Computed values

I₅Na₄Rb (C2/m), neutral I-site vacancy (next to 4 Na and 2 Rb), 30 atoms per supercell, pure elements as reference; LDA (remark: doubtful: it includes the strain energy of another functional's geometry); formation energy: 4.08 eV
CCoCuLa₂ (P4/mmm), Ag replacing Cu, substituted fraction x = 1/6; HSE06; density of states within about 0.4 eV of the Fermi level: 0.425 states/eV per atom